Calculated properties

According to r2SCAN+rVV10, La6P2N (P21/c) has an average Bader charge of La of 0.91 e, an average Bader charge of P of -1.86 e and an average Bader charge of N of -1.77 e.
At the r2SCAN level, monoclinic ScTaNb2C4 (P2/m, no. 10) shows a Nb–C nearest-neighbor distance of 2.22 angstrom, a Ta–C nearest-neighbor distance of 2.24 angstrom and a Sc–C nearest-neighbor distance of 2.27 angstrom.
At the r2SCAN level, Li2Mg6Au (P-3m1) shows a Mg–Au nearest-neighbor distance of 2.76 angstrom, a Li–Mg nearest-neighbor distance of 2.79 angstrom and a shortest Mg–Mg bond length of 2.91 angstrom.
At the r2SCAN+rVV10 level, Y4RuTe3 (Cmmm) shows an average Bader charge of Y of 1.66 e, an average Bader charge of Ru of -2.37 e and an average Bader charge of Te of -1.42 e.
According to r2SCAN, orthorhombic FeNi4Rh (Amm2, no. 38) has a shear modulus of elasticity of 86.1 GPa, a Young's modulus of 229 GPa, a ν of 0.33, a ρ of 9.56 g/cc, an inverse volume compressibility of 220 GPa and a universal anisotropy of 0.24.
At the HSE06 level, triclinic C12H18Br2N2O2 (P-1, no. 2) shows a calculated energy gap of 2.68 eV.
At the r2SCAN level, La2InN (Cmcm) shows a resistivity × MFP, worst axis of 52.6 ×10⁻¹⁶ Ω m².
At the r2SCAN level, triclinic AgCuNp2O8 (P-1, no. 2) shows an E_hull of 43 meV/atom, an atomisation energy per atom of 5.29 eV/atom, a ρ of 8.22 g/cc and a formation energy E_f calculated with spin–orbit coupling (SOC) of -2.147 eV/atom.
According to r2SCAN, tetragonal Nb6FeCu (I4/mmm, no. 139) has a Nb–Cu nearest-neighbor distance of 2.75 angstrom, a Nb–Fe nearest-neighbor distance of 2.75 angstrom and a shortest Nb–Nb bond length of 2.80 angstrom.
At the r2SCAN+rVV10 level, trigonal Ba3Pd6Sb2As (P-3m1, no. 164) shows a N(E_F) with SOC of 0.49 per eV per atom.
According to r2SCAN, MnCo2 (I4/mmm) has an elastic constant C11 of 280 GPa, an elastic constant C12 of 130 GPa, an elastic constant C13 of 134 GPa, an elastic constant C33 of 257 GPa, an elastic constant C44 of 147 GPa and an elastic constant C66 of 149 GPa.
According to r2SCAN+U shifted to the HSE06 gap, orthorhombic MgFe2O2(BO3) (Pbam, no. 55) has a refractive index along the a axis at 589 nm of 1.17, a refractive index at 589 nm for light polarized along b of 1.83 and a n_c(589 nm) of 2.10.
According to r2SCAN+rVV10, FrYCuS3 (Cmcm) has a calculated E_g (with SOC) of 0.00 eV.
According to r2SCAN, monoclinic Mg8IrCu2 (C2/m, no. 12) has a wavelength of the dip in reflectivity of 620 nm and a R_min at the reflectivity dip of 65 %.
According to r2SCAN, tetragonal Ba2AuIn (P4/mmm, no. 123) has a reflectance at 450 nm of 52 %, a reflectance at 550 nm of 54 %, a reflectance at 633 nm of 54 % and a reflectance at 650 nm of 55 %.
According to r2SCAN+rVV10, monoclinic C5H3Br2Cl2HgN (P21/c, no. 14) has an average Bader charge of Hg of 0.75 e, an average Bader charge of C of 0.28 e, an average Bader charge of N of -1.30 e, an average Bader charge of H of 0.12 e, an average Bader charge of Br of -0.40 e and an average Bader charge of Cl of -0.21 e.
At the r2SCAN level, tetragonal Sr2ScO3Cl (P4/nmm, no. 129) shows a band-gap shift per unit pressure of 55.7 meV/GPa, a calculated V(dE_g/dV) of -4.27 eV, a calculated change in the smallest direct energy gap per unit volumetric strain of -3.81 eV and an inverse volume compressibility of 76.7 GPa.
At the r2SCAN level, MgCo2B6 (Immm) shows a wavelength of the dip in reflectivity of 400 nm and a R_min at the reflectivity dip of 28 %.
According to r2SCAN, tetragonal Mo5As4 (I4/m, no. 87) has a volume-specific absorption cross-section σ_abs/V of a small sphere in H₂O (400–700 nm) of 10 μm²/μm³ and a volume-specific absorption cross-section σ_abs/V of a small sphere in H₂O (700–1350 nm) of 4.0 μm²/μm³.
According to r2SCAN, monoclinic Ca5As4P4 (C2/m, no. 12) has a band-gap shift per unit pressure of -26.7 meV/GPa, a calculated V(dE_g/dV) of 1.37 eV, a calculated change in the smallest direct energy gap per unit volumetric strain of 1.54 eV and an inverse volume compressibility of 51.2 GPa.
According to r2SCAN, orthorhombic La3Ni2Rh2Ge4 (Immm, no. 71) has a resistivity × MFP, worst axis of 28.0 ×10⁻¹⁶ Ω m².
According to HSE06, Li2Cu2PuS4 (C2/m) has a calculated smallest direct band-gap energy E_g,dir of 1.04 eV.
At the r2SCAN+rVV10 level, tetragonal Cu2CrTe4 (I-42m, no. 121) shows an average Bader charge of Cu of 0.13 e, an average Bader charge of Cr of 0.89 e and an average Bader charge of Te of -0.29 e.
At the r2SCAN level, hexagonal Sc3CoIn3Ge2 (P-62m, no. 189) shows a net magnetic moment μ of 0.00 Bohr magnetons per atom.
According to r2SCAN, trigonal NaLi2CeSb2 (P-3m1, no. 164) has a calculated smallest direct band-gap energy E_g,dir of 0.82 eV and a calculated E_g (with SOC) of 0.66 eV.
According to r2SCAN+rVV10, orthorhombic Cs2LiVS4 (Fddd, no. 70) has an E_hull of 19 meV/atom, an atomisation energy per atom of 3.95 eV/atom and a ρ of 3.18 g/cc.
According to r2SCAN + SOC, CsSnAs (C2/m) has a r2SCAN band gap with spin-orbit coupling of 0.13 eV.
At the r2SCAN level, tetragonal SrMoMnP2 (I-4m2, no. 119) shows a principal component of the electric field gradient at the phosphorus site of 1.29 ×10²¹ V/m² and a η_Q(P) of 0.97.
According to r2SCAN, tetragonal Y2ScPt7P3 (I-4m2, no. 119) has a real permittivity ε′ at 633 nm of 7.9 and an imaginary permittivity ε″ at 633 nm of 22.
At the r2SCAN+rVV10 level, triclinic C15H7F3N2OS (P-1, no. 2) shows an electron effective mass at 6° from the a axis of 3.1 m₀, an electron effective mass at 6° from the normal to the ac plane of 29 m₀ and an effective mass of electrons at an angle of 11° to the crystallographic c axis of 43 m₀.
According to r2SCAN, trigonal AgGaMo2O8 (P-3m1, no. 164) has a band-gap shift per unit pressure of -58.0 meV/GPa, a calculated V(dE_g/dV) of 3.70 eV, a calculated change in the smallest direct energy gap per unit volumetric strain of 3.87 eV and an inverse volume compressibility of 63.7 GPa.
At the r2SCAN+U level, ZnCrO(PO4) (C2/c) shows a mean Zn Bader volume of 10.9 Å³, a mean Cr Bader volume of 7.7 Å³, a mean P Bader volume of 2.9 Å³ and a mean O Bader volume of 13.7 Å³.